First-principles data

Calculations on MoSTe [R3m] with PBEsol (remark: doubtful: it includes the strain energy of another functional's geometry) yield a formation energy of -0.6 eV per atom.

Calculations on a freestanding sheet of In2SeS with WC yield a formation energy of -0.5 eV per atom.

Calculations on WMoSe4 [P-6m2] with PBEsol+D3(BJ) yield a formation energy of -0.6 eV per atom.

With LDA, we obtain for SnHgS2 [R3m] (remark: doubtful: it includes the strain energy of another functional's geometry) a formation energy of -0.3 eV per atom.

Calculations on KFeTe2 [C2/c] with PBEsol yield a formation energy of -0.4 eV per atom.

With r2SCAN, we obtain for Mo3CB2 [Amm2] a formation energy of -0.1 eV per atom.

Calculations on In4PAs3 [Cmm2] with PET-OMAD-S+D3(BJ) (machine-learned potential) yield a formation energy of -0.1 eV per atom.

Calculations on PbSrSn2O6 [Fm-3m] with r2SCAN yield a formation energy of -2.0 eV per atom.

Calculations on Ca3Co13B2 [P6/mmm] with PBE yield a formation energy of 0.0 eV per atom.

Calculations on PbBi2ZrO6 [R3] (R3 order with 20% unlike pairs) with SevenNet-0+D3(BJ) (machine-learned potential) yield a formation energy of -1.8 eV per atom.

Calculations on Na3BiSbCl9 [P3m1] with PBEsol (remark: doubtful: it includes the strain energy of another functional's geometry) yield a formation energy of -1.3 eV per atom.

With PBEsol, we obtain for Pb2ZrNbO6 [Fm-3m] a formation energy of -2.3 eV per atom.

With rSCAN, we obtain for YIn5N6 [P-3m1] (remark: doubtful: it includes the strain energy of another functional's geometry) a formation energy of -0.3 eV per atom.

Calculations on NaBiSTe [Pmm2] with PBE yield a formation energy of -0.5 eV per atom.

Calculations on InGa3N3Sb [Pmm2] with r2SCAN (remark: doubtful: it includes the strain energy of another functional's geometry) yield a formation energy of -0.2 eV per atom.

Calculations on AgTlGe2O6 [R-3] with SevenNet-0 (machine-learned potential) yield a formation energy of -1.1 eV per atom.

Calculations on Hg2SSe [P3m1] with PBEsol (remark: doubtful: it includes the strain energy of another functional's geometry) yield a formation energy of -0.2 eV per atom.

With SevenNet-l3i5 (machine-learned potential), we obtain for HfV2Nb2N5 [I4mm] a formation energy of -1.1 eV per atom.

With PBEsol, we obtain for In2GaAlSe6 [R3] a formation energy of -0.5 eV per atom.

Calculations on Zn2Cr2Ta2O9 [C2] with PBE+U yield a formation energy of -2.5 eV per atom.

Calculations on HfSi3C2Ge2 [P3m1] with PBE yield a formation energy of 0.1 eV per atom.

Calculations on Nb2Si2CGe3 [Cmm2] with r2SCAN+rVV10 (remark: doubtful: it includes the strain energy of another functional's geometry) yield a formation energy of 0.3 eV per atom.

Calculations on MoNbS2Se2 [P3m1] with r2SCAN (remark: doubtful: it includes the strain energy of another functional's geometry) yield a formation energy of -1.0 eV per atom.

With PBEsol, we obtain for HfNi2Si2 [I4/mmm] (remark: doubtful: it includes the strain energy of another functional's geometry) a formation energy of -0.8 eV per atom.

Calculations on Ti3Al3C5 [P63/mmc] with r2SCAN+SOC yield a formation energy of -0.7 eV per atom.

Calculations on In4PAsSb2 [Pmm2] with PBEsol yield a formation energy of -0.1 eV per atom.

With r2SCAN, we obtain for LaPd2Al3 [P6/mmm] a formation energy of -0.9 eV per atom.

With r2SCAN, we obtain for HgZnS2 [P63mc] a formation energy of -0.6 eV per atom.

Calculations on NiTa2P3F3 [Cm] with LDA yield a formation energy of -1.3 eV per atom.

Calculations on In2AlGaAs4 [P3m1] with PBEsol yield a formation energy of -0.3 eV per atom.

Calculations on cubic SrZrO3 [Pm-3m] with WC (remark: doubtful: it includes the strain energy of another functional's geometry) yield a formation energy of -3.5 eV per atom. In the lab, SrZrO3 (Pnma) shows a formation enthalpy of -1767.3 kJ/mol (298 K).

With LDA, we obtain for post-perovskite CaRuO3 a formation energy of -2.3 eV per atom.